First-principles data

[DFT (PBEsol)] SrLa2S2F4 (I4/mmm), (100) surface, 4.0 Å film: γ_surf = 0.54 J/m²
[HSE12s] SmScSi (I4/mmm), (001) surface, 7.8 Å film (remark: doubtful: it includes the strain energy of another functional's geometry): γ_surf = 0.30 J/m²
[DFT-LDA] hexagonal MgB2 (10-11), film 6.3 angstroms in thickness (remark: doubtful: it includes the strain energy of another functional's geometry): γ_surf = 2.34 J/m²
[DFT (PBEsol)] Co2ZnAl3 (P4/mmm), (101) surface, 8.2 Å film: γ_surf = 2.08 J/m²
[hybrid DFT (HSE06)] CaPt2AlSi (100) (P4/nmm), film 8.3 angstroms in thickness (remark: doubtful: it includes the strain energy of another functional's geometry): γ_surf = 1.13 J/m²
[PET-MAD-S 1.6 (machine-learned potential)] PdAg (11-20) (P-6m2), film 7.0 angstroms in thickness: γ_surf = 1.42 J/m²
[DFT (PBEsol)] V4Mo4Cr (110) (I4/mmm), film 19.2 angstroms in thickness: γ_surf = 2.88 J/m²
[DFT (r2SCAN)] HfPt2O6 (10-10) (P-31m), film 13.5 angstroms in thickness: γ_surf = 2.71 J/m²